Calculated properties

We ran HSE06 on r²SCAN geometries on an O atom (bonded to 2 In and 2 Zn; 2.78 Å from the defect) at interstitial H (charge +1; as a hydroxyl; nearest metals Zn at 2.2 Å, In at 2.5 Å, In at 2.6 Å, Ga at 2.6 Å and In at 2.7 Å) in amorphous InGaZnO4 (remark: such values missed their lab check; a learned potential made the glass) and found that its C_Q(¹⁷O) is -3.76 MHz.